Simulation summary

Crystal	Case	Method	Remark	Computed change in the band gap on doping (between the host-like band edges) [eV]
monoclinic β-Ga2O3 (C2/m) with 8.33% of the Ga atoms replaced by Nb (3.2×10²¹ cm⁻³)	periodically repeated neutral dopants, site with 6 O neighbors and point symmetry m, r2SCAN lattice constants of the pristine host, no SOC	HSE06 on r2SCAN geometries	this method missed its lab check; other states lie between the host-like edges	0.319
ZnO (P63mc) with Al on 1.39% of the Zn sites (5.9×10²⁰ cm⁻³)	periodic array of neutral dopants, at the undoped r2SCAN lattice, no spin-orbit coupling	LAK on r2SCAN geometries	the same calculation in HSE06 missed its lab check	0.004
SiGe (F-43m) with B on 6.25% of the Ge sites (1.5×10²¹ cm⁻³)	ordered alloy, periodic array of neutral dopants, at the undoped r2SCAN lattice, no spin-orbit coupling	HSE06 on r2SCAN geometries	this method missed its lab check	-0.067
4H-SiC (P63mc) with P on 0.781% of the C sites (3.8×10²⁰ cm⁻³)	periodic array of neutral dopants, site beside 4 Si (quasi-cubic), at the undoped r2SCAN lattice, site symmetry 3m, no spin-orbit coupling	r²SCAN	the same calculation in HSE06 missed its lab check; another form is close in energy, and other methods may prefer it	-0.039
Si3Ge (P-4m2) containing 1.5×10²¹ C atoms/cm³ in place of 4.17% of the Si atoms	ordered alloy, periodic array of neutral dopants, site beside 4 Si, at the undoped r2SCAN lattice, site symmetry -42m, no spin-orbit coupling	HSE06 on r2SCAN geometries	this method missed its lab check; another form is close in energy, and other methods may prefer it	-0.051
GaN:Mg (P63mc, [Mg] = 2.7×10²¹ cm⁻³, 6.25% of Ga sites)	periodic neutral impurities, r2SCAN lattice of the undoped host, spin-orbit coupling neglected	LAK on r2SCAN geometries	the same calculation in HSE06 missed its lab check	0.077
In-substituted ZnO (P63mc, Zn-site dopant fraction 2.08%, dopant density 8.8×10²⁰ cm⁻³)	periodic neutral impurities, r2SCAN lattice of the undoped host, spin-orbit coupling neglected	HSE06 on r2SCAN geometries	this method missed its lab check	-0.188
P-4m2 Si3Ge with 7.5×10²⁰ N atoms/cm³ occupying 6.25% of the Ge positions	ordered alloy, periodic array of neutral dopants, at the undoped r2SCAN lattice, site symmetry m, no spin-orbit coupling	LAK on r2SCAN geometries	not checked against measurements; another form is close in energy, and other methods may prefer it; other states lie between the host-like edges	0.026
Ti-substituted ZnO (P63mc, Zn-site dopant fraction 2.08%, dopant density 8.8×10²⁰ cm⁻³)	periodic neutral impurities, r2SCAN lattice of the undoped host, spin-orbit coupling neglected	LAK on r2SCAN geometries	the same calculation in HSE06 missed its lab check	0.004
P-4m2 Si3Ge with 7.5×10²⁰ Te atoms/cm³ occupying 6.25% of the Ge positions	ordered alloy supercell, periodic charge-neutral doping, pristine r2SCAN lattice constants, SOC not included	HSE06 on r2SCAN geometries	this method missed its lab check	-0.330
Si (Fd-3m) doped with 0.781 at.% substitutional N (3.9×10²⁰ cm⁻³)	neutral dopants in a periodic supercell, lattice constants fixed at the undoped r2SCAN values, 3m site symmetry, without SOC	r²SCAN	not checked against measurements; another form is close in energy, and other methods may prefer it; other states lie between the host-like edges	-0.027
crystalline InGaZnO4 (R3m) at a substitutional Mg doping level of 3.1×10²¹/cm³ (Zn-site fraction 25%)	crystal with separate Ga and Zn layers, neutral dopants in a periodic supercell, undoped r2SCAN lattice parameters, without SOC	LAK on r2SCAN geometries	the same calculation in HSE06 missed its lab check	0.257
Mo-site-doped 2H-MoS2 (P63/mmc) with an atomic ratio Nb/(Mo + Nb) of 2% (3.7×10²⁰ cm⁻³)	bulk layered compound, periodic impurities in the neutral charge state, lattice vectors from r2SCAN+rVV10 before doping, SOC off	TASK on r2SCAN+rVV10 geometries	the same calculation in HSE06 missed its lab check; the band edge that is followed isn't the host's outermost in this method	-0.031
SiGe (F-43m) with 6.25% of the Si atoms replaced by P (1.5×10²¹ cm⁻³)	ordered alloy supercell, periodic charge-neutral doping, pristine r2SCAN lattice constants, SOC not included	LAK on r2SCAN geometries	the same calculation in HSE06 missed its lab check	0.007
B-doped 4H-SiC (P6₃mc, 0.781% of Si sites substituted, 3.8×10²⁰ cm⁻³)	charge-neutral periodic doping, hexagonal site bonded to 4 carbon atoms, cell fixed to the undoped r2SCAN lattice, dopant site symmetry 3m, no spin-orbit interaction	LAK on r2SCAN geometries	the same calculation in HSE06 missed its lab check; another form is close in energy, and other methods may prefer it	-0.059
3C-SiC (F-43m) with N on 0.926% of the C sites (4.5×10²⁰ cm⁻³)	periodic array of neutral dopants, at the undoped r2SCAN lattice, no spin-orbit coupling	LAK on r2SCAN geometries	the same calculation in HSE06 missed its lab check	-0.020
InAs (F-43m) with Bi on 3.12% of the As sites (5.6×10²⁰ cm⁻³)	periodic array of neutral dopants, at the undoped r2SCAN+rVV10 lattice, no spin-orbit coupling	HSE06 on r2SCAN geometries	this method missed its lab check	-0.046
SnO2 (P42/mnm) doped on the O site at an atomic ratio Br/(Br+O) of 2.08% (1.1×10²¹ cm⁻³)	periodic array of neutral dopants, at the undoped r2SCAN lattice, site symmetry m, no spin-orbit coupling	HSE06 on r2SCAN geometries	this method missed its lab check; another form is close in energy, and other methods may prefer it	-0.105
ZnO (P63mc) with Ga on 6.25% of the Zn sites (2.6×10²¹ cm⁻³)	periodic array of neutral dopants, at the undoped r2SCAN lattice, no spin-orbit coupling	HSE06 on r2SCAN geometries	this method missed its lab check	-0.404
cubic SiC (3C, F-43m) with 3.7% of the silicon atoms replaced by bismuth (1.8×10²¹ cm⁻³)	periodic neutral impurities, r2SCAN lattice of the undoped host, spin-orbit coupling neglected	r²SCAN	the same calculation in HSE06 missed its lab check	0.001
SiGe (F-43m) with B replacing 0.926% of the Si atoms (2.2×10²⁰ cm⁻³)	ordered alloy supercell, periodic charge-neutral doping, pristine r2SCAN lattice constants, SOC not included	TASK on r2SCAN geometries	the same calculation in HSE06 missed its lab check	-0.011
heavily phosphorus-doped 3C-SiC (F-43m) with 0.926% silicon-site substitution (4.5×10²⁰ cm⁻³)	periodic neutral impurities, r2SCAN lattice of the undoped host, spin-orbit coupling neglected	r²SCAN	the same calculation in HSE06 missed its lab check	-0.011
Zn-substituted GaN (P63mc, Ga-site dopant fraction 2.08%, dopant density 9.2×10²⁰ cm⁻³)	periodic neutral impurities, r2SCAN lattice of the undoped host, spin-orbit coupling neglected	HSE06 on r2SCAN geometries	this method missed its lab check	-0.101
InGaZnO4 (R3m) with Ti on 6.25% of the Zn sites (7.7×10²⁰ cm⁻³)	crystal with Ga and Zn in separate layers, periodic array of neutral dopants, at the undoped r2SCAN lattice, no spin-orbit coupling	r²SCAN	the same calculation in HSE06 missed its lab check	0.048
SiGe (F-43m) with P on 3.7% of the Ge sites (8.7×10²⁰ cm⁻³)	ordered alloy, periodic array of neutral dopants, at the undoped r2SCAN lattice, no spin-orbit coupling	HSE06 on r2SCAN geometries	this method missed its lab check	-0.035
GaAs (F-43m) with Te replacing 1.56% of the As atoms (3.4×10²⁰ cm⁻³)	periodic neutral impurities, r2SCAN lattice of the undoped host, spin-orbit coupling neglected	LAK on r2SCAN geometries	the same calculation in HSE06 missed its lab check	0.007
ZnO:Sb (P63mc, [Sb] = 1.2×10²¹ cm⁻³, 2.78% of Zn sites)	neutral dopants in a periodic supercell, lattice constants fixed at the undoped r2SCAN values, 3m site symmetry, without SOC	TASK on r2SCAN geometries	the same calculation in HSE06 missed its lab check; another form is close in energy, and other methods may prefer it	0.266
In-site-doped In2O3 (Ia-3) with [Ge]/([Ge] + [In]) = 3.12% (9.5×10²⁰ cm⁻³)	periodically repeated neutral dopants, site with 6 O neighbors and point symmetry -3, r2SCAN lattice constants of the pristine host, no SOC	TASK on r2SCAN geometries	the same calculation in HSE06 missed its lab check; another form is close in energy, and other methods may prefer it	-0.141
SiGe (F-43m) with P replacing 1.56% of the Si atoms (3.7×10²⁰ cm⁻³)	ordered alloy supercell, periodic charge-neutral doping, pristine r2SCAN lattice constants, SOC not included	r²SCAN	the same calculation in HSE06 missed its lab check	-0.012
InAs (F-43m) with 6.25% of the In atoms replaced by Mg (1.1×10²¹ cm⁻³)	neutral dopant repeated periodically, cell clamped at the dopant-free r2SCAN+rVV10 lattice, SO coupling ignored	r²SCAN	the same calculation in HSE06 missed its lab check	0.161
2H-WS2 (P63/mmc) with P on 2.08% of the S sites (7.7×10²⁰ cm⁻³)	bulk layered crystal, periodic array of neutral dopants, at the undoped r2SCAN+rVV10 lattice, no spin-orbit coupling	HSE06 on r2SCAN+rVV10 geometries	this method missed its lab check	-0.134
P63mc 4H-SiC with 2.08% Bi occupancy of the Si sublattice (1.0×10²¹ cm⁻³)	ordered array of neutral impurities on quasi-cubic (k) sites, 4 nearest-neighbor C, pure host's r2SCAN lattice, local symmetry 3m, spin-orbit coupling neglected	LAK on r2SCAN geometries	not checked against measurements; another form is close in energy, and other methods may prefer it	-0.086